Simulation summary

| Crystal | Space group | Theory | Bulk modulus K [GPa] |
|---|---|---|---|
| Nb9Ru4Os3 | Pm-3m | GGA-PBE | 238 |